PBEsol ΔSCF on r2SCAN+rVV10 geometries gives a surface Zn atom (bonded to 3 O, and to O of the adsorbate; level with the adsorbate-free surface's top heavy atom; one of 2 alike) beside reacted hexafluoroacetylacetone (enol) (split into C5HF6O2 (on Zn) and H (on O)) on clean (10-10) surface of wurtzite ZnO (surface coverage 0.75 nm⁻²) (remark: its lab check passed, but had no case like this; its calibration, in a metal, may not carry over; other products may be lower) a core-level Zn 2p3/2 binding energy (from the vacuum level of the adsorbate-free surface, calibrated to one measured line) of 1026.24 eV.